DFT results

orthorhombic KAuSe(010) in Cmcm, 8.1 Å film | PBEsol | surface energy 0.19 J/m²
BaCo2O3 in P2/m | r2SCAN | volume 14.7 Å³ per atom
triclinic Cs<sub>2</sub>PSe<sub>5</sub> in P-1, neutral missing cesium atom (VCs) (8-fold site), 32-atom cell | r2SCAN | mean outward shift of the defect site's first shell of neighbours 0.077 Å | largest shift of a host atom 0.383 Å
monoclinic Pd<sub>3</sub>InSn<sub>2</sub> in C2/m, substitutional gallium on the indium site (GaIn), 1 in 6 | r2SCAN | density of states within about 0.4 eV of the Fermi level 0.425 states/eV per atom
rhombohedral ordered Sn<sub>2.5</sub>Ge<sub>0.5</sub>N<sub>4</sub> in R-3m | PET-MAD-S 1.6 (machine-learned potential) | shear modulus (Hill average) 106.7 GPa | Young's modulus (Hill average) 269.3 GPa | highest zone-centre vibration of the computed cell 773.9 cm⁻¹ | energy of mixing from Ge3N4 and Sn3N4 in the Fd-3m structure 37.26 meV/atom | Poisson's ratio (Hill average) 0.262 | Vickers hardness (empirical estimate) 16.11 GPa
cubic LaLu<sub>3</sub>Al<sub>4</sub>O<sub>12</sub> in Im-3m | AM05 | hole mass (harmonic mean over directions) 0.765 m_e
monoclinic Fe<sub>5</sub>Pt<sub>4</sub>Pd(110) in P2/m, 6.9 Å film | HSE06 | density of states within about 0.2 eV of the Fermi level 0.286 states/eV per atom | spin polarisation near the Fermi level -10.83 % | largest spin moment on one atom 3.543 μB
orthorhombic SrPdGe<sub>3</sub> in Fmm2 | LDA | density of states within about 0.4 eV of the Fermi level 0.344 states/eV per atom